Crystal; Symmetry; Method; Result
luzonite-type In0.25Ga0.75P; P-43m, No. 215; r2SCAN meta-GGA; "In root mean square displacement (1D RMSD) at 0 K 0.039 Å; Ga root mean square displacement (1D RMSD) at 0 K 0.042 Å; P root mean square displacement (1D RMSD) at 0 K 0.047 Å"
orthorhombic BeCdTe2; Pna21, No. 33; r2SCAN+rVV10; "Cd root mean square displacement (1D RMSD) at 0 K 0.046 Å; Be root mean square displacement (1D RMSD) at 0 K 0.072 Å; Te root mean square displacement (1D RMSD) at 0 K 0.039 Å"
alpha-Mg2C3; -; r2SCAN meta-GGA; "Mg root mean square displacement (1D RMSD) at 0 K 0.054 Å; C root mean square displacement (1D RMSD) at 0 K 0.057 Å"
tetragonal Al2ZnGeN4; I-42m, No. 121; r2SCAN meta-GGA; "Zn root mean square displacement (1D RMSD) at 0 K 0.039 Å; Al root mean square displacement (1D RMSD) at 0 K 0.042 Å; Ge root mean square displacement (1D RMSD) at 0 K 0.032 Å; N root mean square displacement (1D RMSD) at 0 K 0.048 Å"
Ho2S3; Pnma; r2SCAN meta-GGA; "Ho root mean square displacement (1D RMSD) at 0 K 0.033 Å; S root mean square displacement (1D RMSD) at 0 K 0.049 Å"
trigonal ZrNiTeO6; P-31c, No. 163; r2SCAN+U; "Ni root mean square displacement (1D RMSD) at 0 K 0.044 Å; Zr root mean square displacement (1D RMSD) at 0 K 0.039 Å; Te root mean square displacement (1D RMSD) at 0 K 0.029 Å; O root mean square displacement (1D RMSD) at 0 K 0.054 Å"
FeP4; C2221; r2SCAN meta-GGA; "Fe root mean square displacement (1D RMSD) at 0 K 0.034 Å; P root mean square displacement (1D RMSD) at 0 K 0.042 Å"
Cs2NaTlF6; Fm-3m; r2SCAN meta-GGA; "Cs root mean square displacement (1D RMSD) at 0 K 0.045 Å; Na root mean square displacement (1D RMSD) at 0 K 0.064 Å; Tl root mean square displacement (1D RMSD) at 0 K 0.033 Å; F root mean square displacement (1D RMSD) at 0 K 0.074 Å"